Compound  Space group  System  Functional  Remark  Result
MoC (molybdenum monocarbide)  P-6m2  Re-on-Mo substitution, rich limits from the elemental reference phases or the onset of spontaneous vacancy formation, neglecting secondary compound phases  PBEsol on r²SCAN geometries  not checked against measurements  solution energy (Mo-rich, Re from bulk Re) 0.01 eV; solution energy (C-rich, Re from bulk Re) -0.44 eV
Ag dissolved interstitially in low-k organosilicate glass (SiCOH) with two CH3 groups for every three Si  -  charge q = -1, EF − E_VBM = Eg/2, mean of the per-cell minimum-energy sites  r2SCAN  not checked against measurements; the glass is a bond-switching model  solution energy (against bulk Ag) 4.03 eV; solution energy (against a free Ag atom) 1.16 eV
Ni2Al3  P-3m1  Sc-on-Ni substitution  RPBE on r²SCAN geometries  not checked against measurements; may not be converged with the cell's size  solution energy (against bulk Sc and bulk Ni) 3.11 eV
Ta  Im-3m  Br trapped at a vacancy, Br next to 11 Ta, including the vacancy's formation, Br taken from HBr with release of H2  RPBE on rescaled r²SCAN geometries  not checked against measurements  solution energy (without zero-point energy) 2.86 eV; solution energy (with zero-point energy from r2SCAN) 2.85 eV
WN (tungsten mononitride)  Pm-3m  Bi-on-W substitution, rich limits from the elemental reference phases or the onset of spontaneous vacancy formation, neglecting secondary compound phases  r2SCAN  not checked against measurements  solution energy (W-rich, Bi from bulk Bi) 6.62 eV; solution energy (N-rich, Bi from bulk Bi) 5.66 eV
Ta2C (tantalum hemicarbide)  P-3m1  Fe-on-Ta substitution, rich limits from the elemental reference phases or the onset of spontaneous vacancy formation, neglecting secondary compound phases  r2SCAN  not checked against measurements  solution energy (Ta-rich, Fe from bulk Fe) 2.46 eV; solution energy (C-rich, Fe from bulk Fe) 1.36 eV
amorphous InGaZnO4 network  -  one Ar atom, at the minimum-energy site of one simulation cell, centre 2.09 Å from the closest atom of the guest-free glass, closest contact Ar···Zn = 2.49 Å  r²SCAN on r²SCAN+rVV10 geometries  not checked against measurements; a learned potential made the glass; bonds of the glass change  solution energy (from the free gas, negative if bound) 1.58 eV
MoP  P-6m2  interstitial N, most stable site, N next to 1 P and 3 Mo, host P displaced off the lattice sites, N taken from N2 gas  PBEsol on rescaled r²SCAN geometries  not checked against measurements  solution energy (without zero-point energy) 2.50 eV; solution energy (with zero-point energy from r2SCAN) 2.55 eV